DFT results

| Crystal | Space group | Case | Theory | Work function [eV] |
|---|---|---|---|---|
| Sr5Ga2 | C2/c | (001) surface, 4.0 Å film | HSE06 | 2.56 |
| V5Cr3 | - | thin film exposing the (110) face, about 8 Å thick, with Ti for the outermost Cr | r²SCAN | 4.72 |
| ScHfCoZn | P4mm, no. 99 | (110)-oriented surface, 9.0 Å film | GGA-PBEsol | 3.84 |
| Mo2RhNi | Pmmm | (110) surface, 8.8 Å film | HSE06 | 4.84 |